Relaxed structures from a DFT study of CH3O adsorbed on Si-terminated NbSi2(10-12) precovered with 15.6 Si per nm²

They can include metastable forms and reference structures, such as a clean host or a free molecule. Learned potentials proposed many of the starting structures, and made any amorphous part.

A slab (CH3Nb27OSi84), relaxed in rev-vdW-DF2 with the first 45 atoms held:
116
Lattice="14.3393 0 0 -4.658 10.7008 0 0 0 27.5" pbc="T T F"
Si 10.837 1.617 6
Si 6.56 2.243 6.037
Si -0.275 5.184 6
Si 9.787 5.81 6.037
Si 2.952 8.751 6
Si -1.325 9.377 6.037
Si 13.782 0.504 6.487
Si 2.67 4.071 6.487
Si 5.897 7.638 6.487
Nb 8.364 0.541 6.881
Si 4.105 1.081 6.863
Nb 11.592 4.108 6.881
Si 7.332 4.648 6.863
Nb 0.479 7.674 6.881
Si 10.559 8.215 6.863
Nb 0.284 2.986 7.313
Nb 3.511 6.553 7.313
Nb 6.738 10.12 7.313
Nb 1.702 0.082 7.744
Nb 4.929 3.648 7.744
Nb 8.156 7.215 7.744
Si 9.119 3.031 7.763
Si -1.993 6.598 7.763
Si 1.234 10.165 7.763
Si 12.238 1.901 8.138
Si 1.126 5.468 8.138
Si 4.353 9.035 8.138
Si 6.803 2.023 8.588
Si 2.526 2.649 8.626
Si 10.03 5.59 8.588
Si 5.753 6.216 8.626
Si -1.082 9.157 8.588
Si 8.981 9.783 8.626
Si 9.748 0.911 9.076
Si -1.364 4.478 9.076
Si 1.863 8.045 9.076
Nb 4.331 0.947 9.47
Si 0.071 1.487 9.451
Nb 7.558 4.514 9.47
Si 3.298 5.054 9.451
Nb 10.785 8.081 9.47
Si 6.525 8.621 9.451
Nb 10.589 3.393 9.901
Nb -0.523 6.96 9.901
Nb 2.704 10.526 9.901
Nb 12.008 0.495 10.341
Si 5.087 3.448 10.317
Nb 0.89 4.057 10.321
Nb 4.103 7.63 10.33
Si -2.796 10.563 10.333
Si 8.324 7.009 10.357
Si 8.223 2.278 10.704
Si 11.456 5.862 10.723
Si 0.322 9.412 10.722
Si 4.957 10.132 11.139
Si 2.697 2.416 11.2
Si 12.844 3.097 11.177
Si 5.968 5.969 11.187
Si 1.707 6.631 11.172
Si 9.243 9.503 11.163
Si 5.758 1.317 11.612
Si 8.977 4.912 11.644
Si -2.199 8.426 11.734
Nb 0.281 1.396 12.029
Si 10.414 1.896 12.059
Nb 3.489 4.96 12.09
Si -0.724 5.463 12.135
Nb 6.776 8.458 12.079
Si 2.537 9.017 12.095
Nb 3.383 0.221 12.416
Nb 6.585 3.753 12.453
Nb 9.788 7.313 12.63
Nb 11.198 4.386 12.85
Si 12.405 0.136 12.92
Si 4.347 7.373 12.928
Nb 7.996 0.897 12.993
Si 1.095 4.058 12.958
Nb 0.066 8.075 13
Si 4.236 2.692 13.091
Si 7.379 6.144 13.309
Si -3.701 9.935 13.315
Si 8.905 3.26 13.511
Si 5.398 10.154 13.622
Si 1.106 10.384 13.553
Si 12.677 2.421 13.679
Si 2.103 6.444 13.77
Si -2.149 6.712 13.76
Si 8.467 8.988 14.351
Si 0.746 2.218 14.487
Si 6.061 8.018 14.715
Si -1.551 9.652 14.739
Si 6.37 2.247 14.785
Si 4.159 1.161 14.932
Si 3.705 4.665 14.873
Si 6.069 4.627 15.021
Si 11.674 0.678 15.249
Si 9.025 6.234 15.237
Si 3.685 8.173 15.192
Si 9.355 1.486 15.395
Si 12.18 4.231 15.381
Si 9.834 4.017 15.532
Si 0.5 6.992 15.544
Si 2.94 10.479 15.48
Si 10.893 7.571 15.591
Si 0.644 9.347 15.717
Si 2.661 2.727 15.788
Si -3.697 9.92 15.813
Si 13.303 2.239 16.188
Si 2.709 6.325 16.325
Si 6.942 6.433 16.354
Si -1.612 6.255 16.456
O 2.285 2.772 17.398
H 4.013 2.053 18.344
H 3.822 3.841 18.341
C 3.285 2.88 18.418
H 2.776 2.828 19.388

A slab (CH3Nb27OSi84), relaxed in rev-vdW-DF2 with the first 45 atoms held:
116
Lattice="14.3393 0 0 -4.658 10.7008 0 0 0 27.5" pbc="T T F"
Si 10.837 1.617 6
Si 6.56 2.243 6.037
Si -0.275 5.184 6
Si 9.787 5.81 6.037
Si 2.952 8.751 6
Si -1.325 9.377 6.037
Si 13.782 0.504 6.487
Si 2.67 4.071 6.487
Si 5.897 7.638 6.487
Nb 8.364 0.541 6.881
Si 4.105 1.081 6.863
Nb 11.592 4.108 6.881
Si 7.332 4.648 6.863
Nb 0.479 7.674 6.881
Si 10.559 8.215 6.863
Nb 0.284 2.986 7.313
Nb 3.511 6.553 7.313
Nb 6.738 10.12 7.313
Nb 1.702 0.082 7.744
Nb 4.929 3.648 7.744
Nb 8.156 7.215 7.744
Si 9.119 3.031 7.763
Si -1.993 6.598 7.763
Si 1.234 10.165 7.763
Si 12.238 1.901 8.138
Si 1.126 5.468 8.138
Si 4.353 9.035 8.138
Si 6.803 2.023 8.588
Si 2.526 2.649 8.626
Si 10.03 5.59 8.588
Si 5.753 6.216 8.626
Si -1.082 9.157 8.588
Si 8.981 9.783 8.626
Si 9.748 0.911 9.076
Si -1.364 4.478 9.076
Si 1.863 8.045 9.076
Nb 4.331 0.947 9.47
Si 0.071 1.487 9.451
Nb 7.558 4.514 9.47
Si 3.298 5.054 9.451
Nb 10.785 8.081 9.47
Si 6.525 8.621 9.451
Nb 10.589 3.393 9.901
Nb -0.523 6.96 9.901
Nb 2.704 10.526 9.901
Nb 11.998 0.495 10.33
Si 5.099 3.442 10.301
Nb 0.887 4.053 10.303
Nb 4.105 7.641 10.346
Si -2.807 10.543 10.317
Si 8.33 7.035 10.363
Si 8.216 2.259 10.717
Si 11.467 5.855 10.702
Si 0.317 9.407 10.703
Si 2.671 2.384 11.124
Si 5.997 6.003 11.137
Si 12.854 3.066 11.159
Si 1.716 6.627 11.165
Si 9.214 9.528 11.185
Si 4.92 10.17 11.291
Si 5.803 1.282 11.602
Si 8.99 4.938 11.627
Si -2.16 8.38 11.684
Nb 0.293 1.375 12.133
Si 10.41 1.911 12.065
Nb 3.579 4.987 12.144
Si -0.717 5.465 12.098
Nb 6.778 8.475 12.056
Si 2.529 9.023 12.117
Nb 3.349 0.221 12.413
Nb 6.561 3.748 12.445
Nb 9.797 7.354 12.692
Nb 11.215 4.409 12.84
Si 12.161 0.303 12.912
Si 4.216 2.624 12.925
Si 1.091 4.038 12.872
Nb 0.067 7.995 12.931
Si 4.395 7.442 12.968
Nb 7.938 0.886 13.158
Si -3.59 9.812 13.16
Si 7.367 6.165 13.284
Si 8.884 3.304 13.492
Si 0.983 10.348 13.532
Si 12.888 2.628 13.696
Si 2.111 6.576 13.735
Si -2.122 6.709 13.795
Si 5.474 10.561 14.098
Si 8.291 8.9 14.212
Si 5.381 4.91 14.483
Si 1.037 2.51 14.642
Si 6.081 2.439 14.72
Si 2.98 4.234 14.726
Si 5.979 8.326 14.748
Si 13.97 0.301 14.826
Si -1.464 10.146 14.946
Si 3.74 1.755 15.05
Si 12.222 4.355 15.323
Si 8.839 6.292 15.267
Si 3.602 7.876 15.33
Si 9.906 4.164 15.408
Si 0.253 6.851 15.401
Si 2.647 10.046 15.356
Si 9.563 1.795 15.476
Si 10.765 7.568 15.532
Si 0.48 9.131 15.667
Si 6.543 6.41 16.048
Si -0.845 2.367 16.142
Si -3.42 9.833 16.164
Si 2.359 6.018 16.266
Si 7.472 1.453 16.351
Si -1.738 6.296 16.589
O -3.34 10.107 17.795
H 9.038 10.324 18.499
H 9.699 8.654 18.575
C 9.944 9.724 18.686
H -4.047 9.908 19.71

A slab (CH3Nb27OSi84), relaxed in rev-vdW-DF2 with the first 45 atoms held:
116
Lattice="14.3393 0 0 -4.658 10.7008 0 0 0 27.5" pbc="T T F"
Si 10.837 1.617 6
Si 6.56 2.243 6.037
Si -0.275 5.184 6
Si 9.787 5.81 6.037
Si 2.952 8.751 6
Si -1.325 9.377 6.037
Si 13.782 0.504 6.487
Si 2.67 4.071 6.487
Si 5.897 7.638 6.487
Nb 8.364 0.541 6.881
Si 4.105 1.081 6.863
Nb 11.592 4.108 6.881
Si 7.332 4.648 6.863
Nb 0.479 7.674 6.881
Si 10.559 8.215 6.863
Nb 0.284 2.986 7.313
Nb 3.511 6.553 7.313
Nb 6.738 10.12 7.313
Nb 1.702 0.082 7.744
Nb 4.929 3.648 7.744
Nb 8.156 7.215 7.744
Si 9.119 3.031 7.763
Si -1.993 6.598 7.763
Si 1.234 10.165 7.763
Si 12.238 1.901 8.138
Si 1.126 5.468 8.138
Si 4.353 9.035 8.138
Si 6.803 2.023 8.588
Si 2.526 2.649 8.626
Si 10.03 5.59 8.588
Si 5.753 6.216 8.626
Si -1.082 9.157 8.588
Si 8.981 9.783 8.626
Si 9.748 0.911 9.076
Si -1.364 4.478 9.076
Si 1.863 8.045 9.076
Nb 4.331 0.947 9.47
Si 0.071 1.487 9.451
Nb 7.558 4.514 9.47
Si 3.298 5.054 9.451
Nb 10.785 8.081 9.47
Si 6.525 8.621 9.451
Nb 10.589 3.393 9.901
Nb -0.523 6.96 9.901
Nb 2.704 10.526 9.901
Nb 12.004 0.487 10.334
Si 5.095 3.456 10.328
Nb 0.885 4.058 10.303
Nb 4.107 7.647 10.335
Si -2.802 10.546 10.321
Si 8.323 7.031 10.362
Si 8.223 2.262 10.701
Si 11.476 5.86 10.725
Si 0.33 9.403 10.709
Si 12.829 3.035 11.119
Si 2.674 2.397 11.159
Si 5.96 5.975 11.182
Si 1.714 6.633 11.182
Si 9.222 9.521 11.177
Si 4.931 10.18 11.289
Si 5.765 1.325 11.612
Si 8.996 4.925 11.636
Si -2.144 8.388 11.67
Nb 0.258 1.347 12.038
Nb 6.795 8.477 12.044
Si 10.391 1.908 12.086
Nb 3.526 5.003 12.1
Si -0.669 5.429 12.122
Si 2.551 9.041 12.101
Nb 3.377 0.211 12.386
Nb 6.577 3.761 12.516
Nb 9.812 7.365 12.676
Si 12.112 0.308 12.931
Si 1.154 3.859 12.926
Nb 11.225 4.403 12.853
Si 4.388 7.468 12.942
Nb 7.928 0.912 13.015
Si 4.191 2.695 13.016
Nb 0.072 8.016 12.956
Si 7.437 6.158 13.19
Si -3.554 9.875 13.266
Si 8.911 3.268 13.51
Si 1.04 10.343 13.51
Si -1.028 3.016 13.584
Si 2.16 6.546 13.765
Si -2.101 6.691 13.754
Si 10.115 0.042 14.248
Si 8.309 8.972 14.178
Si 13.951 0.527 14.662
Si 5.965 8.393 14.705
Si 6.131 2.326 14.895
Si 5.679 4.731 14.868
Si -1.492 9.923 14.869
Si 3.726 1.517 14.982
Si 1.723 2.88 15.042
Si 3.326 4.652 14.97
Si 8.983 6.208 15.216
Si 3.58 8.161 15.259
Si 10.002 4.062 15.447
Si 12.336 4.208 15.413
Si 10.817 7.635 15.441
Si 2.623 10.337 15.41
Si 0.404 6.86 15.464
Si 9.166 1.795 15.559
Si 0.531 9.147 15.666
Si 6.758 6.495 15.983
Si -0.434 2.409 16.199
Si -3.477 9.895 16.169
Si 2.582 6.364 16.412
Si -1.671 6.285 16.472
Si 7.255 1.513 16.931
O 6.469 6.723 17.597
H 6.313 8.801 17.841
H 7.923 8.101 18.221
C 6.835 7.93 18.277
H 6.538 7.822 19.327
